First-principles data

| compound | symmetry | theory | result |
|---|---|---|---|
| tetragonal Zr₂ON₂ | I4/mmm | r2SCAN | electron occupation of the 4d subshell per zirconium atom 2.0; centroid of the occupied Zr 4d PDOS (E_VBM = 0) -3.08 eV; electron occupation of the 2p subshell per oxygen atom 4.9; centroid of the occupied O 2p PDOS (E_VBM = 0) -3.11 eV; electron occupation of the 2p subshell per nitrogen atom 4.2; centroid of the occupied N 2p PDOS (E_VBM = 0) -2.30 eV |
| HfTiRuIr | F-43m | r2SCAN | electron occupation of the 5d subshell per iridium atom 7.9; centroid of the occupied Ir 5d PDOS (EF = 0) -4.10 eV |
| trigonal Nb₂W₃Mo₄ | P3̄m1 | r2SCAN | electron occupation of the 4d subshell per niobium atom 4.2; centroid of the occupied Nb 4d PDOS (EF = 0) -2.57 eV; electron occupation of the 5d subshell per tungsten atom 4.8; centroid of the occupied W 5d PDOS (EF = 0) -2.74 eV; electron occupation of the 4d subshell per molybdenum atom 5.2; centroid of the occupied Mo 4d PDOS (EF = 0) -2.59 eV |
| orthorhombic CsBiUO₆ | Imma | r2SCAN | electron occupation of the 5p subshell per cesium atom 6.0; centroid of the occupied Cs 5p PDOS (E_VBM = 0) -6.56 eV; electron occupation of the 6s subshell per bismuth atom 1.0; centroid of the occupied Bi 6s PDOS (E_VBM = 0) -8.61 eV; electron occupation of the 6p subshell per bismuth atom 1.0; centroid of the occupied Bi 6p PDOS (E_VBM = 0) -3.99 eV |